Al5PAs2Sb2 in Imm2 by r²SCANh => volume 24.7 Å³/atom
ordered CdS0.25Te0.75 in Pmn21 by optPBE-vdW => volume 33.8 Å³/atom
In2Al2PAs3 in P-4m2, biaxially strained by -1% in the (110) plane by r2SCAN => volume 24.6 Å³/atom
Sc4TiO8 in C2/m, +1.5% biaxial strain in the (010) plane by r²SCAN-L => volume 12.5 Å³/atom